Calculated properties

layered perovskite Sr<sub>2</sub>Nb<sub>2</sub>O<sub>7</sub> in Cmc2<sub>1</sub> was studied in B3LYP, where its ΔE<sub>f</sub> equals -3.23 eV per atom. Within GGA-PBEsol, tetragonal RbPb<sub>2</sub>Br<sub>5</sub> in I4/mcm is found to have a ΔE<sub>f</sub> of -1.13 eV per atom.